Calculated properties

HF/trifluoroacetic acid at 120 °C and 3000 Pa
functional: B3LYP-D3(BJ)
remark: the pressure is the additive's, beside 1,000 Pa of HF
transition-state energy with the helper on nitride: -0.45 eV
transition-state energy ETS for the additive-assisted reaction on oxide: 0.26 eV